Relaxed structures from a DFT study of interstitial As in Bi3SbTe6 (R-3m)

They can include metastable forms and reference structures, such as a clean host or a free molecule. Learned potentials proposed many of the starting structures, and made any amorphous part.

A periodic cell (AsBi18Sb6Te36, charge -3), relaxed in r2SCAN+rVV10:
61
Lattice="-4.3691 -2.5225 -10.4233 8.7383 5.045 -10.4233 0 -15.1351 0" pbc="T T T"
Sb 4.289 -7.561 -18.895
Bi 4.42 0.012 -18.888
Te 4.368 -10.024 -17.224
Te 2.249 -6.315 -17.215
Te 2.441 -13.707 -17.077
Te 4.316 -2.469 -17.087
Te 2.292 -8.777 -14.291
Te 6.471 -8.758 -14.277
Te 6.626 -1.222 -14.268
Te 4.447 2.563 -14.321
Te -0.047 -12.685 -14.235
Te 4.345 -5.106 -14.216
Te 2.141 -1.32 -14.185
Te 0.023 -5.349 -13.983
Bi 2.227 -11.349 -12.605
Bi 4.391 0.026 -12.569
Bi 6.632 3.79 -12.568
Sb -0.042 -15.112 -12.506
Bi -2.265 -11.307 -12.498
Sb 4.386 -7.671 -12.455
Bi 6.523 -3.746 -12.509
Bi 0.02 -7.809 -12.398
Bi 2.23 -3.856 -12.415
Bi -2.123 -3.816 -12.425
Te 1.956 -13.896 -10.817
Te 6.815 1.25 -10.775
Te -2.198 -13.903 -10.509
Te 4.388 -10.163 -10.55
Te -2.162 -6.413 -10.479
Te 6.543 -6.284 -10.503
Te 8.695 -2.49 -10.492
Te -0.029 -10.263 -10.351
Te 2.211 -6.391 -10.443
Te 0.05 -2.528 -10.448
Te 4.36 -2.472 -10.448
As 4.378 1.361 -8.833
Bi 6.523 -8.808 -8.508
Sb 0.067 -5.045 -8.452
Bi -2.125 -1.254 -8.49
Bi 2.174 -8.882 -8.422
Bi -2.27 -8.848 -8.447
Bi 4.375 -5.048 -8.391
Bi 2.467 -0.827 -8.364
Bi -0.085 -12.66 -8.345
Bi 6.253 -0.853 -8.344
Te -0.003 -7.544 -6.756
Te -2.078 -3.83 -6.764
Te 2.115 -3.833 -6.784
Te -2.314 -11.421 -6.7
Te 4.386 -7.615 -6.678
Te 0.001 -0.053 -6.621
Te 1.936 -11.28 -6.532
Sb 4.394 2.158 -6.375
Te 4.33 -0.82 -5.98
Te -0.072 -10.033 -3.855
Te 2.291 -6.387 -3.915
Te 0.097 -2.621 -3.869
Te 2.045 1.13 -3.863
Bi -0.025 -12.58 -2.151
Sb 0.071 -5.014 -2.131
Te 0.021 -15.118 -0.061

A periodic cell (AsBi18Sb6Te36, charge -1), relaxed in r2SCAN+rVV10:
61
Lattice="-4.3691 -2.5225 -10.4233 8.7383 5.045 -10.4233 0 -15.1351 0" pbc="T T T"
Sb 4.398 -7.454 -18.883
Bi 4.519 0.086 -18.871
Te 4.455 -9.852 -17.188
Te 2.263 -6.322 -17.084
As 3.46 1.984 -17.14
Te 4.336 -2.4 -17.025
Te 1.275 -14.341 -16.621
Te 0.086 -5.055 -14.296
Te 2.316 -8.838 -14.212
Te 6.529 -8.803 -14.226
Te 4.398 -5.095 -14.214
Te 6.613 -1.149 -14.217
Te -0.063 -12.6 -14.059
Te 4.42 -12.581 -14.061
Te 2.152 -1.305 -14.088
Bi -2.109 -3.78 -12.563
Sb 4.435 -7.553 -12.517
Bi 0.05 -7.54 -12.514
Bi 6.597 -3.755 -12.509
Sb -0.001 -15.13 -12.438
Bi -2.2 -11.281 -12.401
Bi 2.234 -11.308 -12.37
Bi 2.243 -3.819 -12.42
Bi 4.425 0.016 -12.385
Bi 6.628 3.823 -12.405
Te -2.075 -6.303 -10.554
Te -2.234 -13.849 -10.469
Te 6.611 -6.217 -10.549
Te 0 -2.58 -10.469
Te -4.247 -2.456 -10.529
Te 2.083 1.199 -10.472
Te -0.025 -10.055 -10.382
Te 4.431 -10.093 -10.386
Te 2.274 -6.387 -10.441
Te 4.385 -2.559 -10.385
Te 8.703 -2.4 -10.434
Te 6.577 1.31 -10.389
Sb 0.111 -5.081 -8.466
Sb 4.208 2.428 -8.501
Bi -0.08 -12.61 -8.4
Bi 2.226 -8.833 -8.369
Bi -2.222 -8.735 -8.37
Bi 6.72 -8.748 -8.441
Bi 4.43 -5.125 -8.368
Bi 2.153 -1.335 -8.399
Bi -2.112 -1.221 -8.431
Bi 6.563 -1.224 -8.36
Te -1.94 -3.833 -6.769
Te 2.109 -11.413 -6.734
Te -2.262 -11.302 -6.687
Te 0.026 -7.498 -6.663
Te 2.182 -3.874 -6.685
Te 4.277 -0.031 -6.728
Te 4.463 -7.66 -6.607
Te 0.011 -0.001 -6.609
Te 0.03 -10.008 -3.866
Te 2.153 -6.262 -3.786
Te 0.01 -2.558 -3.805
Te 2.261 1.307 -3.843
Bi 0.041 -12.55 -2.139
Sb 0.044 -4.993 -2.095

A periodic cell (AsBi18Sb6Te36, charge +1), relaxed in r2SCAN+rVV10:
61
Lattice="-4.3691 -2.5225 -10.4233 8.7383 5.045 -10.4233 0 -15.1351 0" pbc="T T T"
Sb 4.235 -7.657 -18.935
Bi 4.379 0.045 -18.903
Te 4.329 -10.094 -17.129
Te 2.23 -6.37 -17.119
Te 4.346 -2.545 -17.055
Te 2.145 1.193 -17.11
Te 0.003 -12.591 -14.26
Te 0.021 -5.002 -14.33
Te 4.403 2.511 -14.298
Te 2.26 -8.783 -14.23
Te 6.6 -1.251 -14.157
Te 2.13 -1.203 -14.23
Te 6.49 -8.897 -14.095
Te 4.354 -5.165 -14.083
Bi 2.246 -11.373 -12.571
Bi -2.151 -3.7 -12.618
Sb 0.012 -15.073 -12.541
Bi -2.158 -11.32 -12.496
Bi 0.011 -7.51 -12.549
Bi 2.144 -3.746 -12.505
Bi 4.374 0.019 -12.496
Sb 4.334 -7.641 -12.424
Bi 6.569 -3.781 -12.387
Bi 6.565 3.719 -12.447
Te -2.153 -6.097 -10.601
Te -2.193 -13.843 -10.464
Te 2.157 -13.827 -10.458
Te 0.041 -10.079 -10.489
Te 2.178 -6.285 -10.475
Te -0.017 -2.379 -10.54
Te 4.356 -10.157 -10.423
Te -4.33 -10.096 -10.391
Te 6.532 -6.356 -10.427
Te 4.343 -2.511 -10.43
Te 6.537 1.206 -10.41
Bi -1.987 -8.59 -8.672
Sb 0.065 -4.871 -8.54
Bi -2.183 -16.367 -8.409
Bi -0.001 -12.627 -8.402
Bi 6.509 -8.873 -8.376
Bi 2.244 -8.794 -8.431
Bi 4.344 -5.054 -8.403
Bi 6.532 -1.313 -8.416
Bi 2.182 -1.197 -8.408
Sb 4.356 2.511 -8.417
Te 0.091 -7.261 -6.856
Te 2.224 -11.344 -6.702
Te -2.105 -3.796 -6.749
Te 2.128 -3.752 -6.72
Te 4.366 0.055 -6.667
Te -0.004 -15.121 -6.634
Te 4.36 -7.561 -6.619
Te -2.392 -11.914 -6.488
As -2.296 -9.345 -5.996
Te 2.254 -13.736 -3.881
Te -0.031 -10.095 -3.807
Te 2.109 -6.251 -3.802
Te -0.019 -2.603 -3.806
Bi 0.042 -12.607 -2.071
Sb 0.019 -5.018 -2.072
Te -0.003 -0.018 -0.008

A periodic cell (AsBi18Sb6Te36, charge +1, atomic moments summing to 1.1 μB), relaxed in r2SCAN+rVV10:
61
Lattice="-4.3691 -2.5225 -10.4233 8.7383 5.045 -10.4233 0 -15.1351 0" pbc="T T T"
Te 4.364 -5.04 -20.829
Bi 4.426 0.026 -19.076
Sb 4.349 -7.56 -18.817
Te 2.162 1.179 -17.236
Te 4.363 -10.038 -17.105
Te 2.242 -6.322 -17.064
Te 4.419 -2.452 -17.134
As 4.323 0.048 -15.634
Te 0.038 -5.037 -14.297
Te -0.024 -12.695 -14.164
Te 2.264 -8.829 -14.213
Te 6.496 -8.819 -14.208
Te 4.376 -5.1 -14.179
Te 2.102 -1.206 -14.062
Te 4.319 2.468 -14.129
Te 6.581 -1.18 -14.043
Bi 0.06 -7.563 -12.556
Bi -2.207 -11.34 -12.491
Sb 4.391 -7.579 -12.459
Bi -2.137 -3.766 -12.54
Bi 2.169 -3.845 -12.464
Bi 6.568 -3.797 -12.457
Sb -0.079 -15.113 -12.379
Bi 2.123 -11.343 -12.417
Bi 6.632 3.797 -12.448
Bi 4.325 -0.026 -12.194
Te 4.371 -10.095 -10.454
Te -2.083 -6.306 -10.454
Te 2.076 -13.877 -10.398
Te -2.234 -13.847 -10.424
Te -0.005 -10.09 -10.426
Te 2.233 -6.338 -10.435
Te 6.553 -6.308 -10.429
Te 4.359 -2.571 -10.355
Te 0.002 -2.526 -10.426
Te 6.554 1.26 -10.423
Sb 4.261 -12.635 -8.461
Sb 0.082 -5.063 -8.476
Bi -2.153 -16.343 -8.379
Bi -2.135 -8.833 -8.432
Bi 2.207 -8.839 -8.365
Bi 6.543 -8.802 -8.415
Bi 6.498 -1.265 -8.388
Bi -0.064 -12.619 -8.299
Bi 4.385 -5.111 -8.296
Bi 2.149 -1.282 -8.323
Te -2.092 -3.838 -6.784
Te 2.23 -11.392 -6.662
Te 0.024 -7.492 -6.693
Te 4.361 0.1 -6.665
Te -0.025 -15.145 -6.553
Te -2.269 -11.362 -6.638
Te 4.384 -7.618 -6.568
Te 2.152 -3.828 -6.643
Te -0.015 -10.039 -3.87
Te 2.22 -13.831 -3.794
Te 2.134 -6.265 -3.776
Te 0.01 -2.617 -3.767
Bi -0.012 -12.544 -2.136
Sb 0.096 -5.033 -1.979
Te 0.02 -15.087 -0.08

A periodic cell (AsBi18Sb6Te36, charge +3), relaxed in r2SCAN+rVV10:
61
Lattice="-4.3691 -2.5225 -10.4233 8.7383 5.045 -10.4233 0 -15.1351 0" pbc="T T T"
Bi 4.468 -0.09 -18.856
Sb 4.316 -7.562 -18.714
Te 2.098 -13.92 -17.245
Te 4.337 -10.031 -17.05
Te 2.217 -6.302 -17.043
Te 4.374 -2.55 -17.047
Te 4.386 2.533 -14.276
Te 2.257 -8.817 -14.228
Te 6.52 -8.766 -14.218
Te 0.021 -5.061 -14.225
Te 4.349 -5.07 -14.225
Te 6.602 -1.205 -14.23
Te -0.069 -12.762 -14.019
Te 2.022 -1.244 -14.02
Sb 4.389 -7.519 -12.556
Bi 2.277 -11.334 -12.459
Bi 0.047 -7.614 -12.519
Bi 6.538 -3.721 -12.519
Bi 4.429 0.07 -12.46
Bi 6.583 3.801 -12.527
Bi -2.262 -11.32 -12.402
Bi -2.158 -3.912 -12.416
Bi 2.172 -3.863 -12.403
Sb -0.057 -0.034 -12.1
Te 4.381 -10.036 -10.523
Te 6.606 1.247 -10.522
Te 0.017 -10.12 -10.426
Te -2.163 -6.344 -10.422
Te 2.185 -6.306 -10.424
Te 6.532 -6.268 -10.425
Te 4.354 -2.493 -10.424
Te 2.186 1.262 -10.425
Te -2.236 -13.859 -10.326
Te -0.01 -2.574 -10.327
Sb 4.425 2.553 -8.753
Bi -0.061 -12.685 -8.391
Bi 2.199 -8.748 -8.447
Bi 6.527 -8.696 -8.433
Bi 2.097 -1.276 -8.39
Bi 6.63 -1.291 -8.445
Bi -2.167 -8.892 -8.331
Sb -0.018 -5.092 -8.291
Bi 4.324 -4.998 -8.331
Bi -2.213 -1.28 -8.322
Te 2.35 -11.368 -6.83
Te 4.441 0.152 -6.828
Te -2.232 -11.407 -6.62
Te 0.022 -7.541 -6.625
Te 4.349 -7.548 -6.624
Te -2.15 -3.847 -6.629
Te 2.115 -3.793 -6.621
Te -0.016 -0.011 -6.574
As 4.375 -12.601 -5.217
Te -0.002 -10.063 -3.802
Te 2.152 -6.309 -3.805
Te 0.034 -2.581 -3.799
Te 2.271 1.309 -3.602
Sb 0.053 -5.049 -2.134
Bi -0.095 -12.526 -1.996
Te 0 -7.567 -0.002
Te 0 0 0

A periodic cell (AsBi18Sb6Te36, charge +5), relaxed in r2SCAN+rVV10:
61
Lattice="-4.3691 -2.5225 -10.4233 8.7383 5.045 -10.4233 0 -15.1351 0" pbc="T T T"
Bi 4.492 -0.095 -18.859
Sb 4.328 -7.538 -18.691
Te 2.052 -13.945 -17.285
Te 4.325 -10.018 -17.065
Te 2.23 -6.31 -17.034
Te 4.383 -2.551 -17.029
Te 4.381 -12.602 -14.266
Te 2.242 -8.801 -14.262
Te 6.605 -1.223 -14.263
Te 6.516 -8.754 -14.207
Te 0.018 -5.068 -14.24
Te 4.351 -5.088 -14.237
Te -0.081 -12.778 -14.016
Te 2 -1.249 -14.017
Sb 4.364 -7.521 -12.58
Bi 2.264 -11.321 -12.483
Bi 0.047 -7.619 -12.533
Bi 6.533 -3.717 -12.536
Bi 4.432 0.054 -12.484
Bi 6.586 3.802 -12.518
Bi -2.275 -11.32 -12.412
Bi -2.163 -3.94 -12.412
Bi 2.168 -3.877 -12.413
Sb -0.051 -0.029 -12.071
Te 4.384 -10.062 -10.513
Te 6.586 1.261 -10.512
Te 0.013 -10.114 -10.424
Te -2.171 -6.332 -10.424
Te 2.184 -6.305 -10.424
Te 6.539 -6.28 -10.427
Te 4.358 -2.498 -10.425
Te 2.189 1.264 -10.424
Te -2.212 -13.874 -10.337
Te -0.013 -2.545 -10.338
Sb 4.423 2.552 -8.778
Bi -0.064 -12.669 -8.367
Bi 2.204 -8.734 -8.437
Bi 6.534 -8.671 -8.438
Bi 2.107 -1.291 -8.367
Bi 6.644 -1.289 -8.436
Bi -2.163 -8.897 -8.315
Sb 0.006 -5.093 -8.265
Bi 4.323 -4.994 -8.317
Bi -2.215 -1.279 -8.334
Te 2.373 -11.363 -6.833
Te 4.452 0.171 -6.833
Te -2.235 -11.391 -6.589
Te 0.019 -7.526 -6.612
Te 4.352 -7.542 -6.608
Te -2.146 -3.858 -6.641
Te 2.129 -3.809 -6.589
Te -0.012 -0.01 -6.584
As 4.372 -12.604 -5.214
Te -0.01 -10.064 -3.817
Te 2.137 -6.299 -3.814
Te 0.046 -2.596 -3.784
Te 2.322 1.338 -3.56
Sb 0.037 -5.073 -2.156
Bi -0.122 -12.518 -1.99
Te 0 -7.569 -0.001
Te 0 0 0

A periodic cell (AsBi18Sb6Te36, charge -2, atomic moments summing to 0.6 μB), relaxed in r2SCAN+rVV10:
61
Lattice="-4.3691 -2.5225 -10.4233 8.7383 5.045 -10.4233 0 -15.1351 0" pbc="T T T"
Sb 4.324 -7.575 -18.909
Bi 4.411 0.003 -18.9
Te 4.368 -10.014 -17.208
Te 2.265 -6.37 -17.211
Te 2.457 -13.686 -17.074
Te 4.346 -2.473 -17.081
Te 2.281 -8.798 -14.263
Te 6.473 -8.754 -14.274
Te 6.621 -1.209 -14.265
Te 4.455 2.563 -14.301
Te -0.049 -12.674 -14.225
Te 4.353 -5.1 -14.229
Te 2.149 -1.286 -14.187
Te 0.016 -5.25 -14.078
Bi 2.229 -11.366 -12.573
Bi 4.396 0.03 -12.557
Sb -0.003 -15.087 -12.468
Bi -2.255 -11.307 -12.517
Sb 4.384 -7.662 -12.455
Bi -2.148 -3.794 -12.463
Bi 6.528 -3.751 -12.525
Bi 6.626 3.801 -12.547
Bi 0.005 -7.765 -12.448
Bi 2.236 -3.835 -12.449
Te 2.014 -13.905 -10.73
Te 6.743 1.277 -10.71
Te -2.191 -13.894 -10.508
Te 4.388 -10.147 -10.532
Te -2.172 -6.378 -10.5
Te 2.197 -6.362 -10.473
Te 6.549 -6.28 -10.506
Te 8.691 -2.483 -10.481
Te -0.021 -10.212 -10.406
Te 0.049 -2.519 -10.438
Te 4.358 -2.49 -10.444
As 4.376 1.075 -8.624
Bi 2.183 -8.849 -8.452
Bi 6.524 -8.791 -8.507
Sb 0.029 -5.063 -8.469
Bi -2.152 -1.256 -8.477
Bi -0.065 -12.66 -8.395
Bi -2.247 -8.837 -8.444
Bi 4.376 -5.075 -8.427
Bi 2.3 -1.083 -8.359
Bi 6.417 -1.06 -8.377
Te 0.001 -7.531 -6.756
Te 2.101 -3.882 -6.772
Te -2.084 -3.828 -6.763
Te -2.288 -11.41 -6.722
Te 4.376 -7.608 -6.677
Te 1.935 -11.242 -6.576
Te -0.026 -0.03 -6.629
Sb 4.401 2.281 -6.331
Te 4.35 -0.768 -6.052
Te -0.07 -10.029 -3.865
Te 2.243 -6.36 -3.907
Te 0.077 -2.599 -3.855
Te 2.083 1.181 -3.856
Bi -0.019 -12.579 -2.164
Sb 0.027 -4.989 -2.106
Te 0.022 -15.108 -0.059

A periodic cell (AsBi18Sb6Te36, charge +2, atomic moments summing to 0.6 μB), relaxed in r2SCAN+rVV10:
61
Lattice="-4.3691 -2.5225 -10.4233 8.7383 5.045 -10.4233 0 -15.1351 0" pbc="T T T"
Bi 4.471 -0.029 -18.832
Sb 4.317 -7.536 -18.723
Te 2.146 -13.894 -17.249
Te 4.375 -2.529 -17.052
Te 4.343 -10.017 -17.042
Te 2.218 -6.288 -17.047
Te 4.388 2.534 -14.282
Te 2.249 -8.798 -14.21
Te 6.503 -8.766 -14.228
Te 0.005 -5.054 -14.219
Te 4.34 -5.068 -14.223
Te 6.612 -1.222 -14.212
Te -0.065 -12.759 -14.027
Te 2.026 -1.243 -14.028
Bi 2.282 -11.324 -12.457
Bi 0.007 -7.592 -12.488
Sb 4.369 -7.507 -12.547
Bi 6.536 -3.766 -12.488
Bi 4.439 0.07 -12.459
Bi 6.588 3.804 -12.54
Bi -2.259 -11.34 -12.404
Bi -2.208 -3.889 -12.44
Bi 2.158 -3.851 -12.405
Sb -0.064 -0.038 -12.121
Te 4.393 -10.042 -10.524
Te 6.608 1.258 -10.524
Te 0.02 -10.124 -10.425
Te -2.154 -6.36 -10.424
Te 2.186 -6.306 -10.425
Te 6.525 -6.253 -10.425
Te 4.351 -2.487 -10.424
Te 2.185 1.262 -10.425
Te -2.238 -13.869 -10.325
Te -0.022 -2.57 -10.326
Sb 4.436 2.56 -8.728
Bi -0.071 -12.684 -8.392
Bi -2.166 -8.846 -8.36
Bi 2.214 -8.757 -8.446
Bi 6.58 -8.724 -8.408
Bi 4.365 -5.019 -8.361
Bi 2.09 -1.286 -8.391
Bi 6.628 -1.27 -8.444
Sb 0.003 -5.104 -8.301
Bi -2.216 -1.281 -8.31
Te 2.344 -11.368 -6.822
Te 4.434 0.148 -6.822
Te -2.242 -11.39 -6.637
Te 4.366 -7.557 -6.63
Te 0.03 -7.544 -6.626
Te -2.131 -3.846 -6.621
Te 2.122 -3.814 -6.639
Te -0.018 -0.011 -6.566
As 4.364 -12.606 -5.214
Te -0.006 -10.082 -3.796
Te 2.153 -6.323 -3.801
Te 0.029 -2.596 -3.808
Te 2.224 1.28 -3.601
Sb 0.054 -5.075 -2.126
Bi -0.1 -12.582 -2.019
Te 0 -7.567 -0.001
Te 0.001 0 -0.002

A periodic cell (AsBi18Sb6Te36, charge +4, atomic moments summing to 0.6 μB), relaxed in r2SCAN+rVV10:
61
Lattice="-4.3691 -2.5225 -10.4233 8.7383 5.045 -10.4233 0 -15.1351 0" pbc="T T T"
Bi 4.481 -0.094 -18.858
Sb 4.323 -7.551 -18.704
Te 2.073 -13.934 -17.265
Te 4.329 -10.028 -17.058
Te 2.224 -6.308 -17.038
Te 4.374 -2.55 -17.04
As 0.006 -15.126 -15.639
Te 4.385 -12.601 -14.268
Te 2.252 -8.808 -14.248
Te 6.52 -8.761 -14.214
Te 0.021 -5.065 -14.231
Te 4.351 -5.078 -14.23
Te 6.605 -1.212 -14.245
Te -0.073 -12.773 -14.015
Te 2.009 -1.244 -14.016
Sb 4.378 -7.518 -12.567
Bi 2.273 -11.323 -12.471
Bi 0.049 -7.617 -12.527
Bi 6.536 -3.717 -12.528
Bi 4.435 0.063 -12.471
Bi 6.588 3.804 -12.519
Bi -2.267 -11.318 -12.405
Bi -2.159 -3.926 -12.412
Bi 2.171 -3.871 -12.406
Sb -0.055 -0.031 -12.087
Te 4.381 -10.05 -10.518
Te 6.596 1.253 -10.516
Te 0.013 -10.112 -10.425
Te -2.166 -6.339 -10.422
Te 2.185 -6.306 -10.425
Te 6.536 -6.273 -10.425
Te 4.358 -2.499 -10.425
Te 2.185 1.262 -10.425
Te -2.226 -13.864 -10.332
Te -0.011 -2.562 -10.332
Sb 4.422 2.552 -8.765
Bi -0.067 -12.676 -8.38
Bi 2.2 -8.742 -8.443
Bi 6.528 -8.681 -8.437
Bi 2.1 -1.287 -8.379
Bi 6.635 -1.293 -8.441
Bi -2.166 -8.896 -8.322
Sb -0.007 -5.094 -8.281
Bi 4.323 -4.994 -8.323
Bi -2.217 -1.282 -8.329
Te 2.361 -11.368 -6.832
Te 4.443 0.163 -6.833
Te -2.234 -11.4 -6.603
Te 0.021 -7.535 -6.619
Te 4.349 -7.546 -6.617
Te -2.149 -3.852 -6.635
Te 2.119 -3.802 -6.603
Te -0.014 -0.01 -6.582
Te -0.003 -10.063 -3.809
Te 2.145 -6.305 -3.81
Te 0.041 -2.584 -3.791
Te 2.295 1.323 -3.583
Sb 0.047 -5.06 -2.144
Bi -0.109 -12.521 -1.993
Te 0 -7.567 -0.001
Te 0 0 0

A periodic cell (AsBi18Sb6Te36, charge +3), relaxed in r2SCAN+rVV10:
61
Lattice="-4.3691 -2.5225 -10.4233 8.7383 5.045 -10.4233 0 -15.1351 0" pbc="T T T"
Bi 4.522 -0.134 -18.944
Sb 4.321 -7.539 -18.772
Te 2.137 1.234 -17.316
Te 4.329 -10.016 -17.114
Te 2.205 -6.306 -17.097
Te 4.375 -2.563 -17.103
As 0.27 0.153 -15.739
Te 2.267 -8.823 -14.287
Te 6.519 -8.786 -14.272
Te 0.006 -5.058 -14.27
Te 4.341 -5.087 -14.273
Te 6.599 -1.202 -14.284
Te 4.389 2.535 -14.326
Te -0.056 -12.745 -14.062
Te 2.044 -1.249 -14.061
Bi 0.051 -7.623 -12.592
Sb 4.399 -7.531 -12.604
Bi 6.533 -3.719 -12.593
Bi 6.572 3.796 -12.555
Bi 2.285 -11.331 -12.508
Bi -2.185 -3.867 -12.488
Bi 4.436 0.076 -12.508
Bi -2.298 -11.308 -12.422
Bi 2.166 -3.909 -12.424
Sb -0.094 -0.056 -12.195
Te 4.373 -10.038 -10.562
Te 6.604 1.239 -10.566
Te 0.017 -10.125 -10.482
Te -2.152 -6.364 -10.468
Te 2.177 -6.323 -10.483
Te 6.525 -6.25 -10.465
Te 4.347 -2.496 -10.486
Te 2.179 1.258 -10.474
Te -2.237 -13.863 -10.381
Te -0.017 -2.579 -10.381
Sb 4.381 2.527 -8.817
Bi 2.188 -8.793 -8.465
Bi 6.516 -8.63 -8.519
Bi 6.585 -1.276 -8.466
Bi -0.06 -12.68 -8.442
Bi -2.17 -8.892 -8.402
Sb -0.001 -5.105 -8.351
Bi 4.323 -5.003 -8.402
Bi -2.216 -1.28 -8.369
Bi 2.097 -1.283 -8.443
Te 2.362 -11.377 -6.859
Te 4.432 0.161 -6.858
Te -2.23 -11.407 -6.674
Te 0.009 -7.553 -6.674
Te 4.34 -7.547 -6.681
Te -2.139 -3.857 -6.695
Te 2.113 -3.799 -6.677
Te -0.018 -0.013 -6.626
Te -0.004 -10.079 -3.85
Te 2.136 -6.314 -3.847
Te 0.017 -2.574 -3.846
Te 2.228 1.285 -3.653
Sb 0.045 -5.039 -2.186
Bi -0.07 -12.571 -2.066
Te -0.02 -7.566 -0.061
Te -0.009 -0.005 -0.032

A periodic cell (AsBi18Sb6Te36, charge +3), relaxed in r2SCAN+rVV10 with forces of up to 0.15 eV/Å left:
61
Lattice="-4.3691 -2.5225 -10.4233 8.7383 5.045 -10.4233 0 -15.1351 0" pbc="T T T"
Sb 4.271 -7.594 -18.905
Bi 4.35 0.005 -18.873
Te 4.476 -2.525 -17.199
Te 4.35 -9.994 -17.102
Te 2.224 -6.346 -17.123
Te 2.132 1.172 -17.089
Te -0.016 -12.647 -14.274
Te 2.263 -8.789 -14.254
Te 0.027 -5.034 -14.336
Te 4.393 2.478 -14.334
Te 6.49 -8.807 -14.207
Te 2.115 -1.231 -14.216
Te 4.353 -5.13 -14.12
Te 6.566 -1.321 -14.094
Sb -0.028 -15.053 -12.593
Bi 2.255 -11.366 -12.608
Bi 0.022 -7.533 -12.56
Bi -2.153 -3.743 -12.639
Bi 6.583 3.719 -12.58
Bi -2.139 -11.278 -12.485
Sb 4.347 -7.629 -12.474
Bi 2.129 -3.78 -12.498
Bi 4.272 0.038 -12.434
Bi 6.458 -3.844 -12.232
Te 0.06 -10.114 -10.553
Te -2.198 -6.23 -10.578
Te 2.17 -13.875 -10.481
Te -2.203 -13.847 -10.48
Te 4.395 -10.139 -10.452
Te 2.173 -6.314 -10.464
Te 6.563 1.232 -10.479
Te 6.557 -6.362 -10.355
Te -0.026 -2.486 -10.444
Te 4.31 -2.509 -10.391
Bi -2.172 -8.798 -8.784
Sb -0.05 -4.808 -8.583
Bi 2.323 -8.95 -8.491
Bi -2.228 -16.331 -8.394
Bi 0.01 -12.635 -8.447
Bi 4.312 -5.076 -8.373
Bi 6.521 -1.297 -8.429
Sb 4.388 2.46 -8.428
Bi 6.539 -8.894 -8.321
Bi 2.13 -1.201 -8.326
Te -0.008 -7.508 -6.862
Te -2.173 -11.243 -6.827
Te 2.259 -11.424 -6.737
Te -2.148 -3.783 -6.749
Te 2.066 -3.803 -6.72
Te 4.39 0.048 -6.668
Te -0.048 -15.1 -6.605
Te 4.341 -7.609 -6.627
As -1.822 -8.706 -5.319
Te 2.206 -13.798 -3.854
Te 0.009 -2.605 -3.855
Te 2.129 -6.266 -3.836
Te -0.053 -10.114 -3.707
Sb 0.079 -5.018 -2.063
Bi -0.023 -12.737 -1.977
Te -0.016 -7.568 -0.06
Te -0.008 -0.017 -0.056

A periodic cell (AsBi18Sb6Te36, charge +1), relaxed in r2SCAN+rVV10:
61
Lattice="-4.3691 -2.5225 -10.4233 8.7383 5.045 -10.4233 0 -15.1351 0" pbc="T T T"
Sb 4.347 -7.538 -18.857
Bi 4.521 -0.022 -18.919
Te 2.339 1.34 -17.295
Te 4.378 -9.99 -17.127
Te 2.226 -6.32 -17.107
Te 4.363 -2.494 -17.079
Te 6.518 -8.771 -14.258
Te 4.367 -5.03 -14.268
Te 4.373 2.521 -14.283
Te -0.019 -12.701 -14.156
Te 2.273 -8.83 -14.247
Te 0.028 -5.123 -14.219
Te 2.103 -1.239 -14.151
Te 6.6 -1.193 -14.244
Sb 4.391 -7.496 -12.583
Bi 6.579 3.795 -12.556
Bi 2.222 -11.353 -12.501
Bi -2.187 -11.344 -12.477
Bi 0.056 -7.62 -12.506
Bi -2.159 -3.85 -12.478
Bi 2.19 -3.793 -12.474
Bi 6.534 -3.711 -12.494
Bi 4.389 0.029 -12.499
Sb 0.008 0.002 -12.402
Te 4.389 -9.937 -10.553
Te 6.714 1.196 -10.569
Te -2.124 -6.385 -10.494
Te 6.518 -6.223 -10.486
Te -2.233 -13.87 -10.431
Te 0.004 -10.137 -10.428
Te 2.203 -6.36 -10.431
Te -0.015 -2.568 -10.429
Te 4.327 -2.501 -10.424
Te 8.704 -2.486 -10.431
Te 2.259 1.304 -10.37
Sb 4.693 2.704 -8.847
Bi 6.612 -8.696 -8.49
Bi -0.091 -12.666 -8.422
Bi -2.206 -8.836 -8.401
Bi 2.165 -8.816 -8.387
Sb 0.017 -5.084 -8.438
Bi 4.352 -5.062 -8.399
Bi -2.185 -1.265 -8.402
Bi 2.102 -1.307 -8.418
Bi 6.559 -1.283 -8.396
Te -2.288 -11.381 -6.695
Te 4.394 -7.591 -6.653
Te 0.006 -7.524 -6.683
Te 2.105 -3.854 -6.697
Te -2.087 -3.832 -6.705
Te -0.029 -0.019 -6.624
Te 1.816 -11.287 -6.471
Te 4.254 -0.312 -6.484
As 4.072 -12.753 -6.243
Te 2.205 -6.323 -3.855
Te -0.067 -10.027 -3.787
Te 0.034 -2.584 -3.836
Te 2.229 1.285 -3.674
Sb 0.077 -5.064 -2.164
Bi -0.046 -12.563 -2.054
Te 0.014 0.005 -0.064
